Computed values

When CaF2-type NiSi2 is calculated with BLYP, the average DOS within approximately ±0.4 eV of the Fermi level is 0.281 states/eV per atom. We ran DFT (PBEsol) on the (11-20) surface plane of barium strontium rhodium germanide BaSrRhGe [R3m] (8.6 Å thick film) and found that its average DOS within approximately ±0.2 eV of the Fermi level is 0.729 states/eV per atom. We ran HSE06 hybrid DFT on Ga substituting for Sn in Cd2SnSiAs4 [I-4] (1 in 4) and found that its calculated largest gap near EF is 0.907 eV and its calculated energy of the lowest unoccupied state relative to the highest occupied state is 0.000 eV. We ran vdW-DF on substitutional P on the N site in AgH4WNS4 [I-4] (substituted fraction x = 1/4) (remark: doubtful: it includes the strain energy of another functional's geometry) and found that its substitution energy E_sub is 1.98 eV.